Calculated properties

crystal; symmetry; case; theory; remark; E_vac − EF [eV]; experiment
orthorhombic zirconium disilicide; Cmcm, No. 63; (110) facet, outer planes as cut: Si/Si/Si/Zr at depths of 0.0/0.4/1.1/1.6 Å, axes: 3.7 × 14.8 × 3.7 Å; optB88-vdW//rev-vdW-DF2; not checked against measurements; 5.1; ZrSi2 (Cmcm): work function 3.95 eV